Formula, Case, Method, Remark, Result
a shorted capacitor of tetragonal (P4mm) PbTiO3 (001) between Pt(001) electrodes, "17 cation planes thick, ending in PbO, fcc Pt strained to fit the film, abrupt single-domain model, with Sr in place of all the outermost cations at its top interface, at the top electrode", RPBE on r²SCAN+rVV10 geometries, "the same calculation in r2SCAN+rVV10 missed its lab check; carriers spilled into the film in r2SCAN+rVV10, so barriers and fields reflect a pinned band edge, not the interface; includes any change in the interface's bonding", n-type SBH difference between polarization states (away from minus toward the electrode) 1.68 eV
tetragonal (P4mm) BaTiO3(001) sandwiched between short-circuited Fe(001) electrodes, "17 cation planes thick, ending in BaO, bcc Fe strained to fit the film, abrupt single-domain model", PBEsol on r²SCAN+rVV10 geometries, "the same calculation in r2SCAN+rVV10 missed its lab check; sensitive to the k-mesh; carriers spilled into the film in r2SCAN+rVV10, so barriers and fields reflect a pinned band edge, not the interface; includes any change in the interface's bonding", n-type SBH difference between polarization states (away from minus toward the electrode) 0.02 eV
zero-bias MIM junction of FE Hf0.5Zr0.5O2(001) (Pca2_1) with W(110) on both sides, "8 cation planes thick, ordered alloy, bcc W strained to fit the film, abrupt single-domain model, polarization counted from cubic fluorite, with Ti in place of all the outermost cations at its top interface, at the bottom electrode", LDA on r²SCAN+rVV10 geometries, the same calculation in r2SCAN+rVV10 missed its lab check; includes any change in the interface's bonding, n-type SBH difference between polarization states (away from minus toward the electrode) -0.23 eV
"shorted SrRuO3(001)/PbTiO3(001)/SrRuO3(001) MFM stack (tetragonal P4mm ferroelectric, RuO2 electrode termination)", "17 cation planes thick, ending in PbO, cubic perovskite SrRuO3 strained to fit the film, abrupt single-domain model, with Ba in place of all the outermost cations at its top interface, at the top electrode", LDA on r²SCAN+rVV10 geometries, "the same calculation in r2SCAN+rVV10 missed its lab check; carriers spilled into the film in r2SCAN+rVV10, so barriers and fields reflect a pinned band edge, not the interface; sensitive to spin; a band edge is near the Fermi level in r2SCAN+rVV10, so carriers may spill into the film; includes any change in the interface's bonding", n-type SBH difference between polarization states (away from minus toward the electrode) 1.49 eV
(001)-oriented o-HfO2 (Pca2_1) between two shorted SrVO3(001) electrodes terminated by VO2 planes, "8 cation planes thick, cubic perovskite SrVO3 strained to fit the film, abrupt single-domain model, polarization counted from cubic fluorite", PBEsol with a finer k-mesh on r²SCAN+rVV10 geometries, the same calculation in r2SCAN+rVV10 missed its lab check; the electrode is strained by up to 7.2%; an electrode reconstructed; sensitive to spin; includes any change in the interface's bonding, n-type SBH difference between polarization states (away from minus toward the electrode) -0.57 eV
"shorted FeCAP made of (111)-oriented Pca21 Hf0.5Zr0.5O2 and (0001)-oriented, tungsten-terminated WN electrodes", "6 cation planes thick, ordered alloy, NiAs-type WN strained to fit the film, abrupt single-domain model, polarization counted from cubic fluorite", RPBE on r²SCAN+rVV10 geometries, the same calculation in r2SCAN+rVV10 missed its lab check; includes any change in the interface's bonding, n-type SBH difference between polarization states (away from minus toward the electrode) -0.58 eV
tetragonal (P4mm) BaTiO3(001) sandwiched between short-circuited Pt(001) electrodes, "17 cation planes thick, ending in TiO2, at -2% biaxial strain, fcc Pt strained to fit the film, abrupt single-domain model", TASK on r²SCAN+rVV10 geometries, "the same calculation in r2SCAN+rVV10 missed its lab check; sensitive to the k-mesh; carriers spilled into the film in r2SCAN+rVV10, so barriers and fields reflect a pinned band edge, not the interface; includes any change in the interface's bonding", n-type SBH difference between polarization states (away from minus toward the electrode) 0.92 eV
"shorted SrRuO3(001)/BaTiO3(001)/SrRuO3(001) MFM stack (tetragonal P4mm ferroelectric, RuO2 electrode termination)", "17 cation planes thick, ending in BaO, cubic perovskite SrRuO3 strained to fit the film, abrupt single-domain model", RPBE on r²SCAN+rVV10 geometries, the same calculation in r2SCAN+rVV10 missed its lab check; sensitive to spin; a band edge may be pinned at the Fermi level; includes any change in the interface's bonding, n-type SBH difference between polarization states (away from minus toward the electrode) 0.70 eV
a shorted capacitor of wurtzite Al0.67Sc0.33N (0001) between Pd(111) electrodes, "8 cation planes thick, ordered alloy with zigzag chains of the rarer cation, fcc Pd strained to fit the film, abrupt single-domain model", LDA on r²SCAN+rVV10 geometries, the same calculation in r2SCAN+rVV10 missed its lab check; includes any change in the interface's bonding, n-type SBH difference between polarization states (away from minus toward the electrode) 0.25 eV
Pca2_1 ZrO2(111) ferroelectric capacitor with N-terminated VN(111) electrodes under short-circuit boundary conditions, "6 cation planes thick, rock-salt VN strained to fit the film, abrupt single-domain model, polarization counted from cubic fluorite", spin-polarized r²SCAN+rVV10 on geometries relaxed without spin, the same calculation in r2SCAN+rVV10 missed its lab check; the electrode is strained by up to 6.5%; an electrode reconstructed; includes any change in the interface's bonding, n-type SBH difference between polarization states (away from minus toward the electrode) -0.39 eV
a shorted capacitor of wurtzite Al0.67Sc0.33N (0001) between Ta-ended TaN(111) electrodes, "8 cation planes thick, ordered alloy with zigzag chains of the rarer cation, rock-salt TaN strained to fit the film, abrupt single-domain model", TASK on r²SCAN+rVV10 geometries, "the same calculation in r2SCAN+rVV10 missed its lab check; the electrode is strained by up to 5.4%; a band edge is near the Fermi level in r2SCAN+rVV10, so carriers may spill into the film; includes any change in the interface's bonding", n-type SBH difference between polarization states (away from minus toward the electrode) 0.76 eV
tetragonal (P4mm) BaTiO3(001) sandwiched between short-circuited Ir(001) electrodes, "16 cation planes thick, ending in TiO2 below and BaO above, fcc Ir strained to fit the film, abrupt single-domain model, at the top electrode", PBEsol on r²SCAN+rVV10 geometries, "the same calculation in r2SCAN+rVV10 missed its lab check; carriers spilled into the film in r2SCAN+rVV10, so barriers and fields reflect a pinned band edge, not the interface; includes any change in the interface's bonding", n-type SBH difference between polarization states (away from minus toward the electrode) -0.87 eV
zero-bias MIM junction of FE ZrO2(001) (Pca2_1) with Pt(111) on both sides, "8 cation planes thick, fcc Pt strained to fit the film, abrupt single-domain model, polarization counted from cubic fluorite", LDA on r²SCAN+rVV10 geometries, the same calculation in r2SCAN+rVV10 missed its lab check; the electrode is strained by up to 5.3%; an electrode reconstructed; includes any change in the interface's bonding, n-type SBH difference between polarization states (away from minus toward the electrode) -0.09 eV
a shorted capacitor of polar (Pca21) ZrO2 (111) between N-ended WN(0001) electrodes, "6 cation planes thick, NiAs-type WN strained to fit the film, abrupt single-domain model, polarization counted from cubic fluorite", LDA on r²SCAN+rVV10 geometries, the same calculation in r2SCAN+rVV10 missed its lab check; an electrode reconstructed; includes any change in the interface's bonding, n-type SBH difference between polarization states (away from minus toward the electrode) 0.79 eV
"shorted SrIrO3(001)/PbZr0.5Ti0.5O3(001)/SrIrO3(001) MFM stack (tetragonal P4mm ferroelectric, SrO electrode termination)", "17 cation planes thick, ending in (Zr,Ti)O2, ordered alloy, cubic perovskite SrIrO3 strained to fit the film, abrupt single-domain model", PBEsol with a finer k-mesh on r²SCAN+rVV10 geometries, "the same calculation in r2SCAN+rVV10 missed its lab check; sensitive to spin; a band edge is near the Fermi level in r2SCAN+rVV10, so carriers may spill into the film; includes any change in the interface's bonding", n-type SBH difference between polarization states (away from minus toward the electrode) 1.93 eV
"shorted FeCAP made of (111)-oriented Pca21 ZrO2 and (0001)-oriented, molybdenum-terminated MoN electrodes", "6 cation planes thick, NiAs-type MoN strained to fit the film, abrupt single-domain model, polarization counted from cubic fluorite", TASK on r²SCAN+rVV10 geometries, the same calculation in r2SCAN+rVV10 missed its lab check; includes any change in the interface's bonding, n-type SBH difference between polarization states (away from minus toward the electrode) 0.25 eV
short-circuited TiN(111)/Al0.67Sc0.33N(0001)/TiN(111) capacitor with a wurtzite film and Ti-terminated electrodes, "16 cation planes thick, ordered alloy with zigzag chains of the rarer cation, rock-salt TiN strained to fit the film, abrupt single-domain model", PBEsol on r²SCAN+rVV10 geometries, the same calculation in r2SCAN+rVV10 missed its lab check; the electrode is strained by up to 5.6%; includes any change in the interface's bonding, n-type SBH difference between polarization states (away from minus toward the electrode) -0.98 eV
"shorted FeCAP made of (001)-oriented Pca21 Hf0.5Zr0.5O2 and (100)-oriented, oxygen-terminated IrO2 electrodes", "8 cation planes thick, ordered alloy, rutile IrO2 strained to fit the film, abrupt single-domain model, polarization counted from cubic fluorite", PBEsol with a finer k-mesh on r²SCAN+rVV10 geometries, the same calculation in r2SCAN+rVV10 missed its lab check; includes any change in the interface's bonding, n-type SBH difference between polarization states (away from minus toward the electrode) 1.61 eV
"shorted FeCAP made of (001)-oriented Pca21 Hf0.5Zr0.5O2 and (111)-oriented, carbon-terminated TaC electrodes", "8 cation planes thick, ordered alloy, rock-salt TaC strained to fit the film, single domain, polarization counted from cubic fluorite", r²SCAN+rVV10, this method missed its lab check; an electrode reconstructed; an interface reacted; includes any change in the interface's bonding, "n-type SBH difference between polarization states (away from minus toward the electrode) -0.18 eV; switching-induced shift of the electron injection barrier, extrapolated to a thick film (P away from minus toward the electrode) -0.16 eV; effective screening length of the metal–ferroelectric interface -0.013 Å"
zero-bias MIM junction of FE Hf0.5Zr0.5O2(111) (Pca2_1) with Ru(0001) on both sides, "6 cation planes thick, ordered alloy, at -2% biaxial strain, hcp Ru strained to fit the film, abrupt single-domain model, polarization counted from cubic fluorite", LDA on r²SCAN+rVV10 geometries, the same calculation in r2SCAN+rVV10 missed its lab check; includes any change in the interface's bonding, n-type SBH difference between polarization states (away from minus toward the electrode) -0.20 eV
zero-bias MIM junction of FE Hf0.5Zr0.5O2(001) (Pca2_1) with Mo(110) on both sides, "8 cation planes thick, ordered alloy, bcc Mo strained to fit the film, abrupt single-domain model, polarization counted from cubic fluorite, with 1/2 O removed and 1/2 F added for each outermost cation at its top interface, at the bottom electrode", LDA on r²SCAN+rVV10 geometries, the same calculation in r2SCAN+rVV10 missed its lab check; includes any change in the interface's bonding, n-type SBH difference between polarization states (away from minus toward the electrode) 0.21 eV
"shorted FeCAP made of (001)-oriented Pca21 ZrO2 and (0001)-oriented, boron-terminated ZrB2 electrodes", "8 cation planes thick, AlB2-type ZrB2 strained to fit the film, abrupt single-domain model, polarization counted from cubic fluorite", LDA on r²SCAN+rVV10 geometries, the same calculation in r2SCAN+rVV10 missed its lab check; includes any change in the interface's bonding, n-type SBH difference between polarization states (away from minus toward the electrode) -0.11 eV
a shorted capacitor of polar (Pca21) Hf0.5Zr0.5O2 (001) between Ti-ended TiN(111) electrodes, "8 cation planes thick, ordered alloy, rock-salt TiN strained to fit the film, abrupt single-domain model, polarization counted from cubic fluorite, with 1 O added for each outermost cation at its top interface, at the top electrode", PBEsol on r²SCAN+rVV10 geometries, "the same calculation in r2SCAN+rVV10 missed its lab check; a band edge is near the Fermi level in r2SCAN+rVV10, so carriers may spill into the film; includes any change in the interface's bonding", n-type SBH difference between polarization states (away from minus toward the electrode) 1.02 eV
a shorted capacitor of tetragonal (P4mm) PbZr0.5Ti0.5O3 (001) between O-ended RuO2(101) electrodes, "11 cation planes thick, ending in PbO, ordered alloy, rutile RuO2 strained to fit the film, single domain", RPBE on r²SCAN+rVV10 geometries, the same calculation in r2SCAN+rVV10 missed its lab check; the electrode is strained by up to 5.5%; an interface reacted; includes any change in the interface's bonding, n-type SBH difference between polarization states (away from minus toward the electrode) 0.78 eV
short-circuited TaN(111)/Ga0.67Sc0.33N(0001)/TaN(111) capacitor with a wurtzite film and Ta-terminated electrodes, "8 cation planes thick, ordered alloy with zigzag chains of the rarer cation, rock-salt TaN strained to fit the film, single domain", LDA on r²SCAN+rVV10 geometries, the same calculation in r2SCAN+rVV10 missed its lab check; the electrode is strained by up to 6.5%; an interface reacted; includes any change in the interface's bonding, n-type SBH difference between polarization states (away from minus toward the electrode) 0.68 eV
Pca2_1 HfO2(111) ferroelectric capacitor with N-terminated VN(111) electrodes under short-circuit boundary conditions, "6 cation planes thick, rock-salt VN strained to fit the film, abrupt single-domain model, polarization counted from cubic fluorite", r²SCAN+rVV10, this method missed its lab check; the electrode is strained by up to 7.3%; an electrode reconstructed; sensitive to the k-mesh; sensitive to spin; includes any change in the interface's bonding, "n-type SBH difference between polarization states (away from minus toward the electrode) -0.20 eV; switching-induced shift of the electron injection barrier, extrapolated to a thick film (P away from minus toward the electrode) -0.19 eV; effective screening length of the metal–ferroelectric interface -0.026 Å"
short-circuited TiN(111)/AlN(0001)/TiN(111) capacitor with a wurtzite film and N-terminated electrodes, "8 cation planes thick, rock-salt TiN strained to fit the film, abrupt single-domain model", r²SCAN+rVV10, this method missed its lab check; an electrode reconstructed; sensitive to the k-mesh; includes any change in the interface's bonding, "n-type SBH difference between polarization states (away from minus toward the electrode) -0.40 eV; switching-induced shift of the electron injection barrier, extrapolated to a thick film (P away from minus toward the electrode) -0.40 eV; effective screening length of the metal–ferroelectric interface -0.013 Å"
short-circuited capacitor of tetragonal P4mm KNbO3(001) with Co-terminated CoAl(001) electrodes, "17 cation planes thick, ending in NbO2, CsCl-type CoAl strained to fit the film, abrupt single-domain model", LDA on r²SCAN+rVV10 geometries, "the same calculation in r2SCAN+rVV10 missed its lab check; sensitive to the k-mesh; carriers spilled into the film in r2SCAN+rVV10, so barriers and fields reflect a pinned band edge, not the interface; includes any change in the interface's bonding", n-type SBH difference between polarization states (away from minus toward the electrode) 0.69 eV
short-circuited TaC(111)/GaN(0001)/TaC(111) capacitor with a wurtzite film and C-terminated electrodes, "8 cation planes thick, rock-salt TaC strained to fit the film, single domain", spin-polarized r²SCAN+rVV10 on geometries relaxed without spin, the same calculation in r2SCAN+rVV10 missed its lab check; an interface reacted; includes any change in the interface's bonding, n-type SBH difference between polarization states (away from minus toward the electrode) -0.90 eV
a shorted capacitor of wurtzite Al0.86Sc0.14N (0001) between Mo(111) electrodes, "8 cation planes thick, ordered alloy with zigzag chains of the rarer cation, bcc Mo strained to fit the film, abrupt single-domain model", RPBE on r²SCAN+rVV10 geometries, the same calculation in r2SCAN+rVV10 missed its lab check; the electrode is strained by up to 5.8%; includes any change in the interface's bonding, n-type SBH difference between polarization states (away from minus toward the electrode) 0.25 eV
tetragonal (P4mm) PbTiO3(001) sandwiched between short-circuited Cr(001) electrodes, "17 cation planes thick, ending in TiO2, bcc Cr strained to fit the film, abrupt single-domain model", spin-polarized r²SCAN+rVV10 on geometries relaxed without spin, "the same calculation in r2SCAN+rVV10 missed its lab check; carriers spilled into the film in r2SCAN+rVV10, so barriers and fields reflect a pinned band edge, not the interface; includes any change in the interface's bonding", n-type SBH difference between polarization states (away from minus toward the electrode) 0.52 eV
shorted MFM stack of IrAl(110)/o-HfO2(001) (Pca21)/IrAl(110), "8 cation planes thick, CsCl-type IrAl strained to fit the film, abrupt single-domain model, polarization counted from cubic fluorite", LDA on r²SCAN+rVV10 geometries, the same calculation in r2SCAN+rVV10 missed its lab check; sensitive to the k-mesh; includes any change in the interface's bonding, n-type SBH difference between polarization states (away from minus toward the electrode) 0.00 eV